{"formula": "an adlayer of SiH3 on Ni/Si-terminated NiSi(111)", "case": "1.16 nm² cell", "xc": "r²SCAN+rVV10//rev-vdW-DF2", "remark": "not checked against measurements", "adsorbate formation energy averaged over the layer, 0.9 nm⁻², with chemical potentials set by SiH4(g) and H2(g) [eV]": -0.97, "adsorbate formation energy averaged over the layer, 2.6 nm⁻², with chemical potentials set by SiH4(g) and H2(g) [eV]": -0.99, "adsorbate formation energy averaged over the layer, 3.5 nm⁻², with chemical potentials set by SiH4(g) and H2(g) [eV]": -0.94, "adsorbate formation energy averaged over the layer, 4.3 nm⁻², with chemical potentials set by SiH4(g) and H2(g) [eV]": -0.89, "adsorbate formation energy averaged over the layer, 5.2 nm⁻², with chemical potentials set by SiH4(g) and H2(g) [eV]": -0.81, "adsorbate formation energy averaged over the layer, 6.0 nm⁻², with chemical potentials set by SiH4(g) and H2(g) [eV]": -0.71}
{"formula": "H-covered Ru(0001) surface (atomic H adlayer)", "case": "periodic surface cell of 1.02 square nanometres", "xc": "rev-vdW-DF2", "average formation energy per adsorbate with respect to H2 gas, 15.7 adsorbates/nm² [eV]": -0.56, "average formation energy per adsorbate with respect to H2 gas, 17.7 adsorbates/nm² [eV]": -0.47, "average formation energy per adsorbate with respect to H2 gas, 21.6 adsorbates/nm² [eV]": -0.35, "average formation energy per adsorbate with respect to H2 gas, 23.6 adsorbates/nm² [eV]": -0.31}
{"formula": "SiCl(ads) on Rh(111)", "case": "periodic surface cell of 1.01 square nanometres", "xc": "rev-vdW-DF2", "mean energy of formation per adspecies at a surface density of 1.0 nm⁻², relative to SiH4(g), HCl(g) and H2(g) [eV]": -2.87, "mean energy of formation per adspecies at a surface density of 3.0 nm⁻², relative to SiH4(g), HCl(g) and H2(g) [eV]": -2.90, "mean energy of formation per adspecies at a surface density of 4.0 nm⁻², relative to SiH4(g), HCl(g) and H2(g) [eV]": -2.90, "mean energy of formation per adspecies at a surface density of 5.0 nm⁻², relative to SiH4(g), HCl(g) and H2(g) [eV]": -2.89, "mean energy of formation per adspecies at a surface density of 6.0 nm⁻², relative to SiH4(g), HCl(g) and H2(g) [eV]": -2.90, "mean energy of formation per adspecies at a surface density of 7.0 nm⁻², relative to SiH4(g), HCl(g) and H2(g) [eV]": -2.89}
{"formula": "Si-terminated NiSi2(111) with an adlayer of C atoms", "case": "periodic surface cell of 1.15 square nanometres", "xc": "RPBE//rev-vdW-DF2", "remark": "not checked against measurements; the surface itself rearranges", "adsorbate formation energy averaged over the layer, 8.7 nm⁻², with chemical potentials set by CH4(g) and H2(g) [eV]": 2.74, "adsorbate formation energy averaged over the layer, 9.5 nm⁻², with chemical potentials set by CH4(g) and H2(g) [eV]": 2.76, "adsorbate formation energy averaged over the layer, 10.4 nm⁻², with chemical potentials set by CH4(g) and H2(g) [eV]": 2.83}
{"formula": "an adlayer of N(CH3)2 on Si-terminated C54-TiSi2(111)", "case": "1.36 nm² cell", "xc": "rev-vdW-DF2", "remark": "not checked against measurements; the surface itself rearranges; may be far too high, as forms that rebuild the surface were set aside", "mean energy of formation per adspecies at a surface density of 6.6 nm⁻², relative to CH4(g), NH3(g) and H2(g) [eV]": 1.78, "mean energy of formation per adspecies at a surface density of 7.3 nm⁻², relative to CH4(g), NH3(g) and H2(g) [eV]": 1.98, "mean energy of formation per adspecies at a surface density of 8.1 nm⁻², relative to CH4(g), NH3(g) and H2(g) [eV]": 2.35, "mean energy of formation per adspecies at a surface density of 8.8 nm⁻², relative to CH4(g), NH3(g) and H2(g) [eV]": 2.90}
{"formula": "Co(0001) bearing a layer of Co adatoms", "case": "periodic surface cell of 0.85 square nanometres", "xc": "optB88-vdW//rev-vdW-DF2", "remark": "not checked against measurements; lies above a mixture of thinner and denser layers in rev-vdW-DF2", "E_f per adsorbate at 4.7 nm⁻² (average, referenced to bulk Co) [eV]": 0.70, "E_f per adsorbate at 7.1 nm⁻² (average, referenced to bulk Co) [eV]": 0.57, "E_f per adsorbate at 9.4 nm⁻² (average, referenced to bulk Co) [eV]": 0.44, "E_f per adsorbate at 11.8 nm⁻² (average, referenced to bulk Co) [eV]": 0.38, "E_f per adsorbate at 14.1 nm⁻² (average, referenced to bulk Co) [eV]": 0.26, "E_f per adsorbate at 16.5 nm⁻² (average, referenced to bulk Co) [eV]": 0.16}
{"formula": "BH(ads) on Mo(110)", "case": "periodic surface cell of 1.12 square nanometres", "xc": "RPBE//rev-vdW-DF2", "remark": "lies above a mixture of thinner and denser layers in rev-vdW-DF2", "adsorbate formation energy averaged over the layer, 2.7 nm⁻², with chemical potentials set by BH3(g) and H2(g) [eV]": -1.63, "adsorbate formation energy averaged over the layer, 15.2 nm⁻², with chemical potentials set by BH3(g) and H2(g) [eV]": -1.47}
{"formula": "CN(ads) on Ir(111)", "case": "periodic surface cell of 1.03 square nanometres", "xc": "RPBE//rev-vdW-DF2", "mean energy of formation per adspecies at a surface density of 1.0 nm⁻², relative to CH4(g), NH3(g) and H2(g) [eV]": 2.95, "mean energy of formation per adspecies at a surface density of 1.9 nm⁻², relative to CH4(g), NH3(g) and H2(g) [eV]": 2.96, "mean energy of formation per adspecies at a surface density of 3.9 nm⁻², relative to CH4(g), NH3(g) and H2(g) [eV]": 3.02, "mean energy of formation per adspecies at a surface density of 5.8 nm⁻², relative to CH4(g), NH3(g) and H2(g) [eV]": 3.10, "mean energy of formation per adspecies at a surface density of 6.8 nm⁻², relative to CH4(g), NH3(g) and H2(g) [eV]": 3.15, "mean energy of formation per adspecies at a surface density of 7.8 nm⁻², relative to CH4(g), NH3(g) and H2(g) [eV]": 3.24}
{"formula": "P-covered Ni(111) surface (atomic P adlayer)", "case": "periodic surface cell of 0.85 square nanometres", "xc": "optB88-vdW//rev-vdW-DF2", "remark": "not checked against measurements", "adsorbate formation energy averaged over the layer, 16.5 nm⁻², with chemical potentials set by PH3(g) and H2(g) [eV]": -0.84, "adsorbate formation energy averaged over the layer, 18.9 nm⁻², with chemical potentials set by PH3(g) and H2(g) [eV]": -0.66}
{"formula": "(CH3)3CN adlayer on the Mo/N-terminated β-Mo2N(001) surface", "case": "periodic surface cell of 1.62 square nanometres", "xc": "optB88-vdW//rev-vdW-DF2", "remark": "not checked against measurements; a forced packing, past saturation", "mean energy of formation per adspecies at a surface density of 4.3 nm⁻², relative to CH4(g), NH3(g) and H2(g) [eV]": 2.15}
{"formula": "CH3O* adlayer on hexagonal MoSi2(10-11) (Si termination)", "case": "periodic surface cell of 1.07 square nanometres", "xc": "optB88-vdW//rev-vdW-DF2", "remark": "not checked against measurements", "mean energy of formation per adspecies at a surface density of 0.9 nm⁻², relative to CH4(g), H2O(g) and H2(g) [eV]": -0.30, "mean energy of formation per adspecies at a surface density of 1.9 nm⁻², relative to CH4(g), H2O(g) and H2(g) [eV]": -0.25, "mean energy of formation per adspecies at a surface density of 2.8 nm⁻², relative to CH4(g), H2O(g) and H2(g) [eV]": -0.18}
{"formula": "atomic Co adlayer on Al/Co-terminated CoAl(110)", "case": "periodic surface cell of 0.91 square nanometres", "xc": "optB88-vdW//rev-vdW-DF2", "remark": "not checked against measurements; the program warned about an electronic state", "E_f per adsorbate at 1.1 nm⁻² (average, referenced to bulk Co) [eV]": 0.91}
{"formula": "an adlayer of atomic H on W(110)", "case": "1.14 nm² cell", "xc": "rev-vdW-DF2", "average formation energy per adsorbate with respect to H2 gas, 16.7 adsorbates/nm² [eV]": -0.66, "average formation energy per adsorbate with respect to H2 gas, 22.0 adsorbates/nm² [eV]": -0.50, "average formation energy per adsorbate with respect to H2 gas, 23.7 adsorbates/nm² [eV]": -0.45}
{"formula": "adsorbate layer of SiH on Mo3Si(110) with Si termination", "case": "periodic surface cell of 1.35 square nanometres", "xc": "RPBE//rev-vdW-DF2", "remark": "not checked against measurements", "adsorbate formation energy averaged over the layer, 0.7 nm⁻², with chemical potentials set by SiH4(g) and H2(g) [eV]": -0.39, "adsorbate formation energy averaged over the layer, 3.0 nm⁻², with chemical potentials set by SiH4(g) and H2(g) [eV]": -0.52, "adsorbate formation energy averaged over the layer, 5.9 nm⁻², with chemical potentials set by SiH4(g) and H2(g) [eV]": -0.35, "adsorbate formation energy averaged over the layer, 8.9 nm⁻², with chemical potentials set by SiH4(g) and H2(g) [eV]": -0.13, "adsorbate formation energy averaged over the layer, 11.8 nm⁻², with chemical potentials set by SiH4(g) and H2(g) [eV]": -0.06, "adsorbate formation energy averaged over the layer, 13.3 nm⁻², with chemical potentials set by SiH4(g) and H2(g) [eV]": 0.04}
{"formula": "adsorbate layer of N(CH3)2 on CoSi2(111) with Si termination", "case": "periodic surface cell of 1.12 square nanometres", "xc": "RPBE//rev-vdW-DF2", "remark": "not checked against measurements; the surface itself rearranges; the thin slab's top layer has slid", "mean energy of formation per adspecies at a surface density of 6.3 nm⁻², relative to CH4(g), NH3(g) and H2(g) [eV]": 3.37}
{"formula": "N adatoms on the Ni-terminated (100) surface of δ-Ni2Si (axes b < a < c)", "case": "periodic surface cell of 1.05 square nanometres", "xc": "RPBE//rev-vdW-DF2", "remark": "not checked against measurements", "average formation energy per adsorbate with respect to N2 gas, 1.0 adsorbates/nm² [eV]": 0.56, "average formation energy per adsorbate with respect to N2 gas, 3.8 adsorbates/nm² [eV]": 0.68}
{"formula": "an adlayer of CN on Al/Ni-terminated NiAl(110)", "case": "0.94 nm² cell", "xc": "r²SCAN+rVV10//rev-vdW-DF2", "remark": "not checked against measurements; may be far too high, as forms that rebuild the surface were set aside", "mean energy of formation per adspecies at a surface density of 12.8 nm⁻², relative to CH4(g), NH3(g) and H2(g) [eV]": 3.53}
{"formula": "SiH3 adlayer on the Si-terminated ZrSi2(021) surface (c < a < b)", "case": "periodic surface cell of 0.92 square nanometres", "xc": "r²SCAN+rVV10//rev-vdW-DF2", "remark": "not checked against measurements", "adsorbate formation energy averaged over the layer, 1.1 nm⁻², with chemical potentials set by SiH4(g) and H2(g) [eV]": -1.24, "adsorbate formation energy averaged over the layer, 2.2 nm⁻², with chemical potentials set by SiH4(g) and H2(g) [eV]": -1.17, "adsorbate formation energy averaged over the layer, 3.3 nm⁻², with chemical potentials set by SiH4(g) and H2(g) [eV]": -0.98, "adsorbate formation energy averaged over the layer, 4.4 nm⁻², with chemical potentials set by SiH4(g) and H2(g) [eV]": -0.90, "adsorbate formation energy averaged over the layer, 5.5 nm⁻², with chemical potentials set by SiH4(g) and H2(g) [eV]": -0.84, "adsorbate formation energy averaged over the layer, 6.6 nm⁻², with chemical potentials set by SiH4(g) and H2(g) [eV]": -0.77}
{"formula": "SiCl adlayer on the Si-terminated RhSi(011) surface (MnP-type structure, axes b < a < c)", "case": "periodic surface cell of 1.58 square nanometres", "xc": "optB88-vdW//rev-vdW-DF2", "remark": "not checked against measurements; at best metastable in rev-vdW-DF2; lies above a mixture of thinner and denser layers in rev-vdW-DF2", "mean energy of formation per adspecies at a surface density of 8.2 nm⁻², relative to SiH4(g), HCl(g) and H2(g) [eV]": -1.43, "mean energy of formation per adspecies at a surface density of 8.8 nm⁻², relative to SiH4(g), HCl(g) and H2(g) [eV]": -1.35}
{"formula": "an adlayer of CH on Si/Ti-terminated Ti5Si3(0001)", "case": "1.44 nm² cell", "xc": "rev-vdW-DF2", "remark": "not checked against measurements; the program warned about an electronic state", "adsorbate formation energy averaged over the layer, 0.7 nm⁻², with chemical potentials set by CH4(g) and H2(g) [eV]": 0.30, "adsorbate formation energy averaged over the layer, 2.8 nm⁻², with chemical potentials set by CH4(g) and H2(g) [eV]": 0.49, "adsorbate formation energy averaged over the layer, 4.2 nm⁻², with chemical potentials set by CH4(g) and H2(g) [eV]": 0.68, "adsorbate formation energy averaged over the layer, 6.3 nm⁻², with chemical potentials set by CH4(g) and H2(g) [eV]": 0.88, "adsorbate formation energy averaged over the layer, 8.3 nm⁻², with chemical potentials set by CH4(g) and H2(g) [eV]": 1.07}
{"formula": "an adlayer of Cp on Al-terminated γ-TiAl(110)", "case": "1.83 nm² cell", "xc": "rev-vdW-DF2", "remark": "not checked against measurements; the surface itself rearranges", "adsorbate formation energy averaged over the layer, 4.9 nm⁻², with chemical potentials set by CH4(g) and H2(g) [eV]": 5.94}
{"formula": "layer of (CH3)3CN adsorbed on the nitrogen-terminated (10-11) face of epsilon-TaN", "case": "periodic surface cell of 1.12 square nanometres", "xc": "r²SCAN+rVV10//rev-vdW-DF2", "remark": "not checked against measurements; a forced packing, past saturation", "mean energy of formation per adspecies at a surface density of 4.5 nm⁻², relative to CH4(g), NH3(g) and H2(g) [eV]": 2.39}
{"formula": "an adlayer of NH2 on Sc/Si-terminated ScSi(010) (axes c < a < b)", "case": "1.16 nm² cell", "xc": "optB88-vdW//rev-vdW-DF2", "remark": "not checked against measurements", "adsorbate formation energy averaged over the layer, 0.9 nm⁻², with chemical potentials set by NH3(g) and H2(g) [eV]": -1.48, "adsorbate formation energy averaged over the layer, 3.4 nm⁻², with chemical potentials set by NH3(g) and H2(g) [eV]": -1.49, "adsorbate formation energy averaged over the layer, 5.2 nm⁻², with chemical potentials set by NH3(g) and H2(g) [eV]": -1.34, "adsorbate formation energy averaged over the layer, 6.9 nm⁻², with chemical potentials set by NH3(g) and H2(g) [eV]": -1.25}
{"formula": "adsorbate layer of N(CH3)2 on RuAl(100) with Al termination", "case": "periodic surface cell of 1.07 square nanometres", "xc": "RPBE//rev-vdW-DF2", "remark": "not checked against measurements; a forced packing, past saturation; the program warned about an electronic state", "mean energy of formation per adspecies at a surface density of 7.4 nm⁻², relative to CH4(g), NH3(g) and H2(g) [eV]": 3.90}